| Formula | Case | Method | Remark | ⁷¹Ga quadrupole coupling C_Q (eQV_zz/h) [MHz] |
|---|---|---|---|---|
| amorphous In-Ga oxide (In:Ga = 1:5) | Ga atom (bonded to 4 O at 1.83 to 1.91 Å) (the higher in coupling of 2 such), defect-free, quenched sample 5 | LAK on r2SCAN geometries | such values missed their lab check; a learned potential made the glass | 16.9 |
| gallium zinc oxide (amorphous, 5 Ga per 1 Zn) | Ga atom (bonded to 5 O; 3.87 Å from the defect) at an O vacancy (charge +2; the missing O was bonded to 3 Ga and 1 Zn; nearest metals Zn at 2.3 Å, Ga at 2.4 Å, Ga at 2.5 Å, Ga at 2.6 Å and Ga at 3.2 Å) | HSE06 on r2SCAN geometries | such values missed their lab check; a learned potential made the glass; includes a lasting rearrangement of the glass | -28.4 |
| amorphous Ga2O3 | Ga atom (bonded to 4 O at 1.83 to 1.96 Å), defect-free, quenched sample 5 | r2SCAN with semicore states | such values missed their lab check; a learned potential made the glass | 24.1 |